Computed values

| compound | functional | remark | result |
|---|---|---|---|
| CH2CH* → CH2C* + H* on Ir(111) | rev-vdW-DF2 | - | C-H distance in the transition state (breaking bond) 1.39 Å; magnitude of the transition state's imaginary frequency (rigid slab) 497 cm-1; net Bader charge on the adsorbate in the transition state -0.26 e; zero-point correction to the forward barrier -0.10 eV |
| H loss from CH3CH2CH* to give CH3CH2C* and H* on the Si-terminated (10-11) facet of hexagonal-phase MoSi2 | rev-vdW-DF2 | - | C-H distance in the transition state (breaking bond) 1.59 Å; magnitude of the transition state's imaginary frequency (rigid slab) 995 cm-1; net Bader charge on the adsorbate in the transition state -1.43 e; zero-point correction to the forward barrier -0.16 eV |
| C6H6* → cyclo[CCHCHCHCHCH]* + H* on the Ru(10-15) surface | rev-vdW-DF2 | - | C-H distance in the transition state (breaking bond) 1.51 Å; magnitude of the transition state's imaginary frequency (rigid slab) 805 cm-1; net Bader charge on the adsorbate in the transition state -0.61 e; zero-point correction to the forward barrier -0.18 eV |
| CH2C(O)CHC(CH2)O* + O* → CH2C(O)CHC(CH)O* + OH* on Mo(111) | rev-vdW-DF2 | - | C-H distance in the transition state (breaking bond) 1.52 Å; H-O distance in the transition state (forming bond) 1.27 Å; magnitude of the transition state's imaginary frequency (rigid slab) 1572 cm-1; net Bader charge on the adsorbate in the transition state -2.79 e; zero-point correction to the forward barrier -0.17 eV |
| CH3NHCCH2* → CH2CNHCH2* + H* on Co/Si-terminated CoSi(100) | rev-vdW-DF2 | - | C-H distance in the transition state (breaking bond) 1.62 Å; magnitude of the transition state's imaginary frequency (rigid slab) 753 cm-1; net Bader charge on the adsorbate in the transition state -0.76 e; zero-point correction to the forward barrier -0.16 eV |
| CH2C(N)CH2O* → CH2C(N)CHO* + H* on Cu(111) | rev-vdW-DF2 | - | C-H distance in the transition state (breaking bond) 1.58 Å; magnitude of the transition state's imaginary frequency (rigid slab) 842 cm-1; net Bader charge on the adsorbate in the transition state -1.27 e; zero-point correction to the forward barrier -0.20 eV |
| CH3CHCH* → CH2CHCH* + H* on Co/Si-terminated CoSi2(110) | rev-vdW-DF2 | - | C-H distance in the transition state (breaking bond) 1.60 Å; magnitude of the transition state's imaginary frequency (rigid slab) 808 cm-1; net Bader charge on the adsorbate in the transition state -1.35 e; zero-point correction to the forward barrier -0.15 eV |
| reaction Ti(CH3CH(CH3)O)2* → Ti(CH3CH(CH3)O)(CH3C(CH3)O)* + H* on Al-terminated Al3Ti(110) | rev-vdW-DF2 | the barrier may be too low, as DFT didn't follow the whole path | C-H distance in the transition state (breaking bond) 1.59 Å; magnitude of the transition state's imaginary frequency (rigid slab) 893 cm-1; net Bader charge on the adsorbate in the transition state -0.95 e; zero-point correction to the forward barrier -0.16 eV |
| the reaction CH* → C* + H* on Ni-terminated δ-Ni2Si(100) (axes b < a < c) | rev-vdW-DF2 | - | C-H distance in the transition state (breaking bond) 1.90 Å; magnitude of the transition state's imaginary frequency (rigid slab) 585 cm-1; net Bader charge on the adsorbate in the transition state -1.00 e; zero-point correction to the forward barrier -0.16 eV |
| C6H6* + O* → cyclo[CCHCHCHCHCH]* + OH* on the Rh(111) surface | rev-vdW-DF2 | - | C-H distance in the transition state (breaking bond) 1.45 Å; H-O distance in the transition state (forming bond) 1.25 Å; magnitude of the transition state's imaginary frequency (rigid slab) 1663 cm-1; net Bader charge on the adsorbate in the transition state -0.80 e; zero-point correction to the forward barrier -0.16 eV |
| HCOOH* → COOH* + H* on Co(0001) | rev-vdW-DF2 | the barrier may be far too high, as the path may not begin at the reactant's lowest pose | C-H distance in the transition state (breaking bond) 1.29 Å; magnitude of the transition state's imaginary frequency (rigid slab) 69 cm-1; net Bader charge on the adsorbate in the transition state -0.50 e; zero-point correction to the forward barrier -0.10 eV |
| the reaction CH3C(CH3)N* → CH3C(CH2)N* + H* on N-terminated ε-TaN(10-11) | rev-vdW-DF2 | - | C-H distance in the transition state (breaking bond) 1.54 Å; magnitude of the transition state's imaginary frequency (rigid slab) 995 cm-1; net Bader charge on the adsorbate in the transition state -1.06 e; zero-point correction to the forward barrier -0.12 eV |
| elementary step cyclo[CH2CH2CH2CH2CH2]* → cyclo[CH2CH2CH2CH2CH]* + H* over Si-terminated IrSi(011) (lattice parameters b < a < c) | rev-vdW-DF2 | - | C-H distance in the transition state (breaking bond) 1.44 Å; magnitude of the transition state's imaginary frequency (rigid slab) 1192 cm-1; net Bader charge on the adsorbate in the transition state -0.26 e; zero-point correction to the forward barrier -0.13 eV |
| the reaction CH* → C* + H* on Si-terminated TaSi2(10-12) | rev-vdW-DF2 | the surface itself rearranges | C-H distance in the transition state (breaking bond) 1.69 Å; magnitude of the transition state's imaginary frequency (rigid slab) 1102 cm-1; net Bader charge on the adsorbate in the transition state -1.69 e; zero-point correction to the forward barrier -0.15 eV |
| the reaction CH3CHOH* → CH2CHOH* + H* on W(110) | rev-vdW-DF2 | - | C-H distance in the transition state (breaking bond) 1.50 Å; magnitude of the transition state's imaginary frequency (rigid slab) 1003 cm-1; net Bader charge on the adsorbate in the transition state -0.64 e; zero-point correction to the forward barrier -0.15 eV |
| CH2NH* → CHNH* + H* on Ni(111) | rev-vdW-DF2 | - | C-H distance in the transition state (breaking bond) 1.58 Å; magnitude of the transition state's imaginary frequency (rigid slab) 847 cm-1; net Bader charge on the adsorbate in the transition state -0.45 e; zero-point correction to the forward barrier -0.11 eV |